tetragonal NaCaBN2 (I-4m2, tetragonal)
functional: GGA-PBEsol
remark: doubtful
hole effective mass (harmonic mean over directions): 3.602 m0

rhombohedral ordered Sn0.5Ge0.5Se0.5Te0.5 (R3m, rhombohedral)
functional: r²SCAN
hole effective mass (harmonic mean over directions): 0.189 m0

Cs3Ag3P2 (R-3m)
functional: v2-sregTM
hole effective mass (harmonic mean over directions): 1.060 m0

tetragonal ordered GaAs0.25P0.5Sb0.25 (I-4, tetragonal)
functional: PBEsol+D3(BJ)
hole effective mass (harmonic mean over directions): 0.170 m0
ΔE_mix vs. I-42m Ga4P3Sb and I-42m Ga4As3Sb: -3.034 meV atom⁻¹

rhombohedral LiSbTe2 (R-3m, rhombohedral)
functional: r²SCAN
hole effective mass (harmonic mean over directions): 0.515 m0

orthorhombic ScInTe3 (Cmc2_1, orthorhombic)
functional: optB88-vdW
hole effective mass (harmonic mean over directions): 0.388 m0

BaCuF4 (P4/mbm)
functional: GGA-PBEsol
remark: doubtful
hole effective mass (harmonic mean over directions): 3.342 m0

tetragonal ordered LiMg0.5Cd0.5As (P-4m2, tetragonal)
functional: TASK
hole effective mass (harmonic mean over directions): 0.304 m0

tetragonal Sr4Sb2O (I4mm, tetragonal)
functional: DFT-LDA
hole effective mass (harmonic mean over directions): 0.258 m0

triclinic Zn2Hg4Se3S3 (P1, triclinic)
functional: r²SCAN
hole effective mass (harmonic mean over directions): 0.113 m0

rhombohedral ordered Mg0.4Zn0.6O (R3m, rhombohedral)
functional: rVV10
hole effective mass (harmonic mean over directions): 0.793 m0

LiZrPdGa (F-43m)
functional: WC
hole effective mass (harmonic mean over directions): 0.723 m0